DFT results

gaseous SeCl(OSiMe3), name: chloro(trimethylsiloxo)selenium by ωB97X-D3(BJ) -> internuclear separation R(Se–Cl) 2.158 Å, internuclear separation R(Se–O) 1.758 Å, chlorine–selenium–oxygen angle 100 degrees